Computed values

With HSE06, we obtain for In7P2As2Sb3 in R3m (+1.2% uniaxial strain along [0001]) a calculated bandgap of 0.0 eV.

Calculations on As in C2/m with LDA (VWN) yield a calculated bandgap of 0.0 eV. As measured, As (amorphous) has a band gap of 1.18 eV (300 K).

Calculations on intermetallic Pt3Pd in Cmmm with PBEsol yield a calculated bandgap of 0.0 eV.

With r2SCAN+SOC, we obtain for C2MoSi2Ti3 in Pmm2 a calculated bandgap of 0.0 eV.

Calculations on AgAuN4Te2 in P-1 with r2SCAN+rVV10 yield a calculated bandgap of 0.5 eV.

With r2SCAN, we obtain for WMoRh2 in Pmmm a calculated bandgap of 0.0 eV.

Calculations on InAl2P3 in I-4m2 (at 2 GPa) with HSE06 yield a calculated bandgap of 2.2 eV.

With HSE06, we obtain for the rubidium vanadium manganese fluoride Rb2VMnF6 in Fm-3m a calculated bandgap of 3.6 eV.

With GW (G0W0@HSE06), we obtain for As2BaHfO8 in C2/m a calculated bandgap of 7.3 eV.

With DD-r2SCANH, we obtain for KRbO2 in Imm2 a calculated bandgap of 5.6 eV.

With rVV10, we obtain for BrC3N in P2_1/m (P = 2 GPa) a calculated bandgap of 2.9 eV.

With HSE06, we obtain for Ca3S2Te in P-3m1 a calculated bandgap of 2.1 eV.